Computed values

Si₈BC₈P (No. 156); r2SCAN+rVV10, without spin-orbit coupling, averaged at 300 K, over all directions; mean hole mass 0.68 mₑ
Ca2PbS3 (P-3m1); r2SCAN+rVV10, averaged at 300 K; mean hole mass 0.72 mₑ
MnAlSi (P4/mmm); r2SCAN+rVV10, without spin-orbit coupling, averaged at 300 K, over all directions; mean hole mass 1.50 mₑ
wurtz-stannite CdAg₂GeS₄; r2SCAN, averaged at 300 K, over all directions; mean hole mass 0.91 mₑ
InScS₂ (No. 166); r2SCAN+rVV10, without spin-orbit coupling, averaged at 300 K, over all directions; mean hole mass 0.30 mₑ
Ga₂Ba₂GeP₂N₈ (No. 31); r2SCAN+rVV10, without spin-orbit coupling, averaged at 300 K, over all directions; mean hole mass 2.61 mₑ
SnBa₂O₂S₂ (No. 139); r2SCAN+rVV10, averaged at 300 K; mean hole mass 1.05 mₑ
monoclinic ScSr₂SbO₆; r2SCAN, averaged at 300 K, over all directions; mean hole mass 2.51 mₑ
NH₄AlGeO₄ (No. 33); r2SCAN, averaged at 300 K, over all directions; mean hole mass 6.56 mₑ
BeTe (No. 216); r2SCAN, without spin-orbit coupling, averaged at 300 K; mean hole mass 0.41 mₑ
Hf3O3N2 (Cmcm); r2SCAN, without spin-orbit coupling, averaged at 300 K, over all directions; mean hole mass 1.20 mₑ
Sn₄Cd₃BaP₈ (No. 81); r2SCAN, averaged at 300 K, over all directions; mean hole mass 5.54 mₑ
BaI₂ (No. 225); r2SCAN, averaged at 300 K, over all directions; mean hole mass 0.77 mₑ
RuTaP (No. 216); r2SCAN, without spin-orbit coupling, averaged at 300 K, over all directions; mean hole mass 0.65 mₑ
CdS (No. 129); r2SCAN+rVV10, averaged at 300 K; mean hole mass 1.44 mₑ [measured: CdS (wurtzite, zincblende): hole mass = 0.8 m_e (300 K)]
Zr₃Ni₂S₆ (No. 146); r2SCAN+rVV10, without spin-orbit coupling, averaged at 300 K, over all directions; mean hole mass 0.37 mₑ
AlZnAsSe (No. 160); r2SCAN+rVV10, without spin-orbit coupling, averaged at 300 K, over all directions; mean hole mass 0.52 mₑ
PbSr₃S₄ (No. 139); r2SCAN+rVV10, averaged at 300 K; mean hole mass 0.29 mₑ
CrNdS₃ (No. 62); r2SCAN, without spin-orbit coupling, averaged at 300 K, over all directions; mean hole mass 0.57 mₑ
PbCa₃S₄ (No. 139); r2SCAN+rVV10, averaged at 300 K; mean hole mass 0.22 mₑ
Hf₄GeSe₉ (No. 166); r2SCAN+rVV10, without spin-orbit coupling, averaged at 300 K, over all directions; mean hole mass 1.15 mₑ
Ga₃Ca₂Si₃O₁₂F (No. 11); r2SCAN, averaged at 300 K, over all directions; mean hole mass 5.60 mₑ
YTlTe₄ (No. 125); r2SCAN+rVV10, without spin-orbit coupling, averaged at 300 K, over all directions; mean hole mass 0.37 mₑ
Sn4Ge4SeS7 (P21); r2SCAN, averaged at 300 K, over all directions; mean hole mass 0.36 mₑ